At the r2SCAN+rVV10 level, I4/mmm Ca4Sb2O(001) on Pnnm CaCl2(010) shows an ideal work of separation of 0.357 J m⁻², a d$_{min}$ (film–substrate) of 2.68 Å and a potential step due to the interface dipole of -0.939 eV.

At the r2SCAN level, the (0001) surface of TiNb2C2 in R-3m shows a γ$_{surf}$ of 2.68 J m⁻².